Computed values

A substitutional Sc impurity at the C site (Sc(C)) in 4H-silicon carbide (P63mc) (4H host, Sc at a hexagonal C site (off-site relaxed, interstitial + vacancy-like), charge +3, 2 unpaired electrons, without free-carrier scattering, 1e20 defects per cm³, averaged over all directions) was studied in PBEsol (partly with r²SCAN force constants) + T-matrix and Boltzmann transport (remark: the same calculation in r2SCAN missed its lab check on dopants that give free carriers; the defect's scattering is probably a little low; leaves out scattering by the defect's spin or reorientation; from a small supercell, whose images affect the defect strongly), where its phonon thermal conductivity at 300 K with defect-induced force-constant changes but no mass difference equals 140 W m-1 K-1.

A substitutional La impurity at the Ga site (La(Ga)) in rhombohedral indium gallium zinc oxide (R3m) (ordered structure, neutral charge state, defect concentration 1×10²⁰ cm⁻³) was studied in PBEsol (partly with r²SCAN force constants) + T-matrix and Boltzmann transport (remark: the same calculation in r2SCAN missed its lab check; the real, disordered material conducts heat much less well), where its lattice thermal conductivity along the c axis at 300 K equals 13.6 W m-1 K-1.